Computed values

Calculations on a Ruddlesden-Popper Sr$_4$Ti$_3$O$_{10}$ supercell (2 f.u.) in which Pb replaces 1 of the Sr atoms (at zero stress, P1 phase, undistorted RP axes with a ≤ b) with LDA (remark: not checked against measurements; includes local shifts around the defects) yield an average polar displacement of Ti along a of 0.001 angstrom, a mean Ti polar displacement ⟨u$_b$⟩ of 0.021 angstrom and a c component of the average Ti polar displacement of 0.010 angstrom. With r2SCAN+rVV10, we obtain for (K,Ta)-substituted perovskite BaTiO$_3$ with 4 K_Ba and 4 Ta_Ti in a 8-f.u. cell (monoclinic Cc, single special quasirandom structure at zero stress, pseudocubic axes a ≤ b ≤ c) (remark: not checked against measurements; includes local shifts around the defects) an average polar displacement of Ti along a of 0.035 angstrom, a mean Ti polar displacement ⟨u$_b$⟩ of 0.117 angstrom and a c component of the average Ti polar displacement of 0.117 angstrom.